r²SCAN predicts that Mg on Sc's site next to Zr on Sc's site in cubic Sc2O3 (Ia-3) (charge 0, on the Sc site with 6 O at 2.12 Å and the Sc site with 6 O at 2.08 to 2.16 Å) has a Bader partial charge q on one oxygen atom lying 3.6 Å from the defect center of -1.39 e, a Sc Bader charge (mean of 2 atoms, 4.2 Å from defect centre) of 2.07 e and a Bader partial charge q on one scandium atom lying 4.8 Å from the defect center of 2.07 e.
r²SCAN predicts that an O atom (bonded to 1 Hf at 2.10 Å, 2 Zr at 2.10 to 2.19 Å and 1 Mg at 2.11 Å; bonded to the added Mg; 3.8 Å into the orthorhombic Hf0.5Zr0.5O2 from the electrode's outer plane that the polarization points towards) at Mg on Hf's site (3.0 Å into the orthorhombic Hf0.5Zr0.5O2 from the electrode's outer plane that the polarization points towards) in a stack of o-Hf0.5Zr0.5O2 layer with TiN(111) contacts on both sides and a surplus of 5.6 O atoms per nm² (remark: one small model of the interface; the oxide has a head-to-head domain wall) has a net atomic charge of O from Bader analysis of the ground state of -1.39 e and a number of electrons gained by the core-ionized atom in bands within ~1 eV of E_F of 0.01.